Calculated properties

## Mn2RuAl2Ge (space group P4/mmm)
r2SCAN results
E_form: -0.38 eV/atom

## GeTaSe4 (space group #58)
r2SCAN+rVV10 results
E_form: -0.57 eV/atom

## Ti3C (space group Pbcn)
r2SCAN results
E_form: -0.47 eV/atom

## Ti2VGa (space group #63)
r2SCAN results
E_form: -0.35 eV/atom